compound & symmetry & case & method & remark & result & experiment \\
\hline
CuAu-ordered CuInS$_2$ & - & - & DFT (LDA) & - & reflectivity R(λ = 589 nm) 26.54 %; n(589 nm) 2.833; extinction coefficient κ (λ = 589 nm) 0.856; n(193 nm) 1.894; extinction coefficient κ (λ = 193 nm) 1.735 & CuInS2 (chalcopyrite, I-42d): refractive index = 2.6 \\
SnSb2Te4 & R-3m & Re substituting for Sn, 1 in 4 & r2SCANh & - & M$_{tot}$ per cell 1 Bohr magnetons; maximum atom-resolved spin moment 0.623 Bohr magnetons & - \\
Al$_2$As$_3$Ga$_5$Sb$_4$ & #44 & - & DFT (r2SCAN) & - & a-axis length 4.211 Å; lattice parameter b 29.52 Å; unit-cell parameter c 5.920 Å & - \\
Cu$_3$Ge (copper germanide) & #139 & (100)-oriented surface, 7.3 Å thick & DFT (r2SCAN) & - & mean nearest-neighbour distance 2.496 Å; height difference between the highest and lowest nuclei in the film 5.653 Å; closest atom–atom distance 2.433 Å & - \\
Ca-Rh compound Ca$_2$Rh & #140 & - & DFT (r2SCAN) & - & a-axis length 7.010 Å; unit-cell parameter c 6.267 Å; mass per unit volume 3.948 g/cm3; mean nearest-neighbour distance 3.000 Å; closest atom–atom distance 3.000 Å & - \\
Si5Ge3Sn2 & Imm2 & neutral Ge vacancy (site 3 of 3), 30-atom cell & DFT (r2SCAN) & - & average outward displacement of the defect's nearest neighbors -0.115 Å; maximum displacement of a host atom from its unrelaxed position 0.182 Å & - \\
MgZn$_7$O$_8$ (magnesium zinc oxide) & #160 & neutral oxygen vacancy ($\mathrm{V_{O}}$) (site 4 of 8), supercell size: 48 atoms & DD-r2SCANH & - & calculated largest E$_g$ near the Fermi energy 2.723 eV; calculated ε(lowest unoccupied) − ε(highest occupied) 2.723 eV & - \\
Ca-Cu-Al compound CaCu$_2$Al$_2$ & #129 & (100)-oriented surface, 8.3 Å thick & DFT (r2SCAN) & - & surface formation energy 1.15 J m⁻² & - \\
Fe2Pt5Pd5 & C2/m & - & SOGGA11 & - & electronic DOS in a window of about ±0.4 eV centered on the Fermi energy 1.019 states/eV per atom; spin polarization around the Fermi energy -12.32 %; maximum atom-resolved spin moment 3.170 Bohr magnetons & - \\
Br$_8$I$_4$K$_3$RbTe$_2$ & #6 & - & DFT (PBEsol) & - & E$_{form}$ -1.10 eV atom⁻¹ & - \\
Ga$_2$SSe & #160 & sheet, 2-layer & r2SCAN+D3(BJ) & doubtful & electron affinity (EA) 3.95 eV & - \\
Zr$_2$MoB$_6$ (zirconium molybdenum boride) & #191 & (10$\bar{1}$0)-oriented surface, 13.9 Å thick & r2SCAN+SOC & - & electronic DOS in a window of about ±0.2 eV centered on the Fermi energy 0.366 states/eV per atom & - \\
Eu-Hg-Pb compound EuHgPb & #186 & (10$\bar{1}$0)-oriented surface, 12.9 Å thick & DFT (PBEsol) & - & mean nearest-neighbour distance 3.074 Å; height difference between the highest and lowest nuclei in the film 11.83 Å; closest atom–atom distance 2.943 Å & - \\
Cd$_3$Li$_2$MgSc$_2$Te$_8$ & #5 & - & PET-OMat-S (machine-learned potential) & - & E$_{form}$ -0.79 eV atom⁻¹ & - \\
C$_4$NZr$_5$ & #12 & silicon-for-carbon substitution ($\mathrm{Si_{C}}$) (site 2 of 2), 1 of 12 replaced & DFT (PBEsol) & - & substitutional energy 2.40 eV & - \\
Fe-Co-Ni compound FeCo$_3$Ni$_2$ & #156 & - & SevenNet-0 (machine-learned potential) & - & mean atomic volume 10.4 Å3/atom & - \\
VP$_4$ (vanadium phosphide) & #15 & (001)-oriented surface, 10.8 Å thick & MS1 & - & electronic DOS in a window of about ±0.2 eV centered on the Fermi energy 0.406 states/eV per atom & - \\
C$_3$Cu$_2$S$_3$ & #2 & bismuth-for-copper substitution ($\mathrm{Bi_{Cu}}$) (site 1 of 3), 25% Bi-doped & MN15-L & - & electronic DOS in a window of about ±0.4 eV centered on the Fermi energy 0.231 states/eV per atom & - \\
Ti-Pd compound Ti$_5$Pd$_3$ & #123 & - & hybrid DFT (HSE06) & doubtful: it includes the strain energy of another functional's geometry & E$_{form}$ -0.52 eV atom⁻¹ & - \\
Ca-La-Ni compound CaLa$_2$Ni$_2$ & #65 & (100)-oriented surface, 4.1 Å thick & HISS & doubtful: it includes the strain energy of another functional's geometry & surface formation energy 0.77 J m⁻² & - \\
As$_3$La$_2$PPd$_4$ & #115 & silver-for-palladium substitution ($\mathrm{Ag_{Pd}}$) (site 1 of 3), 1 of 16 replaced & rev-vdW-DF2 & doubtful: it includes the strain energy of another functional's geometry & substitutional energy 0.94 eV & - \\
Hf$_3$Ni$_2$Si$_4$ (hafnium nickel silicide) & #12 & (110)-oriented surface, 10.7 Å thick & DFT (PBEsol) & - & surface formation energy 2.11 J m⁻² & - \\
Ni-Cu-Ga compound Ni$_3$Cu$_2$Ga & #65 & (100)-oriented surface, 5.5 Å thick & DFT (LDA) & - & E$_{vac}$ − E$_F$ 5.05 eV & - \\
Co-Cu-Al compound Co$_3$Cu$_2$Al$_2$ & #160 & - & DFT (PBEsol) & - & net magnetization 0.60 μB per atom & - \\